- vacant oxygen site near the boundary between amorphous Al<sub>2</sub>O<sub>3</sub> and the (-201) face of β-phase Ga<sub>2</sub>O<sub>3</sub>, z = 1.4 Å into amorphous Al<sub>2</sub>O<sub>3</sub>, with z = 0 at interface 1: TASK (remark: one site in one model; shallow levels aren't counted; a lower structure may be missing) stable charge with the Fermi level at the VBM of β-Ga2O3 2 e, stable charge with the Fermi level at the CBM of β-Ga2O3 0.00 e